First-principles data

According to r²SCAN+U, BaMo(BO3)2 (P-1, triclinic) has a square root of the per-axis mean-square displacement (MSD) of Ba at 0 K of 0.040 Å, a square root of the per-axis mean-square displacement (MSD) of Mo at 0 K of 0.033 Å, a square root of the per-axis mean-square displacement (MSD) of B at 0 K of 0.053 Å and a square root of the per-axis mean-square displacement (MSD) of O at 0 K of 0.062 Å. According to HSE06, electrons in TbMoO4Cl (C2/m) has a maximum PF/τ at 300 K of 4.7 ×10¹⁰ W/(m K² s), a maximum PF/τ at 600 K of 12 ×10¹⁰ W/(m K² s) and a maximum PF/τ at 900 K of 17 ×10¹⁰ W/(m K² s). According to HSE06, CrP3O9 (C2/c, monoclinic) has an ε∞ of 2.73, an index of refraction of 1.65, a double refraction of 0.020, an optical reflectivity at photon energies below Eg of 0.060 and an electronic polarizability of 13.9 Å³ per formula unit. At the r²SCAN level, Nb2Co7 (Fmmm, orthorhombic) (temp. 600 K) (remark: metallic, and in good metals electrons carry most of the heat; the lattice part leaves out scattering by electrons, so may be too high) shows a κL,a of 5.5 W/m·K, a κL along b of 5.0 W/m·K and a lattice thermal conductivity along the c axis of 4.5 W/m·K. At the r²SCAN level, AgPdF4 (C2/m) (at 300 K) shows a median velocity of phonons carrying heat along the worst-conducting direction of 2.0 km/s and a median relaxation time τ of the heat carriers in the most thermally resistive direction of 3.1 ps. According to r²SCAN+U and HSE06, FeGaTeO6 (P-31c, trigonal) has an ε∞ of 4.52, an ε_ion of 12.3, an index of refraction of 2.12, a double refraction of 0.041, an optical reflectivity at photon energies below Eg of 0.130 and an electronic polarizability of 12.3 Å³ per formula unit. According to r²SCAN, BaZn(SeO3)2 (P2_1/c, monoclinic) has a distance between the nearest selenium and oxygen atoms of 1.67 Å, a distance between the nearest zinc and oxygen atoms of 1.93 Å and a distance between the nearest barium and oxygen atoms of 2.78 Å. According to r²SCAN, K2MgH4 (I4/mmm, tetragonal) has a distance between the nearest magnesium and hydrogen atoms of 2.00 Å and a distance between the nearest potassium and hydrogen atoms of 2.80 Å. According to r²SCAN, double perovskite Cs2NaScF6 has a maximum phonon wavenumber of 514 cm-1, a highest zone-center longitudinal optical phonon frequency of 514 cm-1, a mean phonon frequency of 208 cm-1, a Debye temperature from the first moment of the phonon density of states of 398 K, a widest gap in the phonon density of states of 73 cm-1 and a vibrational energy at 0 K of 38.6 meV/atom. At the r²SCAN+SOC level, ScGeSe3 (Cmc2_1, orthorhombic) (remark: The undoped crystal's own electrons and holes change the coefficient by 10 μV/K or more up to 10²¹ per cm³ at 300 K, up to 10²¹ at 600 K and up to 10²¹ at 900 K, and the second set's often at heavier doping and lower temperature too. Those values, of which some even have their sign reversed, hang on the overlap, and on giving electrons and holes the same relaxation time. r2SCAN can close a real gap. HSE06 gives these bands no gap) shows an undoped Seebeck coefficient at 300 K of 0 uV/K, an undoped Seebeck coefficient at 600 K of 0 uV/K and an undoped Seebeck coefficient at 900 K of -1 uV/K. At the r²SCAN level, Zr2Cd (I4/mmm, tetragonal) shows a mean on-site force constant Φii of Zr of 112 N/m and a mean on-site force constant Φii of Cd of 70 N/m. At the HSE06 level, Sr3Cu2Sc2O5Se2 (I4/mmm, tetragonal) shows an ε∞ of 5.02, an index of refraction of 2.24, a double refraction of 0.102, an optical reflectivity at photon energies below Eg of 0.146 and an electronic polarizability of 30.7 Å³ per formula unit.